First-principles data

According to r2SCAN, Ni7PtAl4 [Pm] has a mean nearest-neighbour (NN) distance of platinum for a coordination number of 13 of 2.634 angstrom and a mean nearest-neighbour (NN) distance of nickel for a coordination number of 13 of 2.597 angstrom.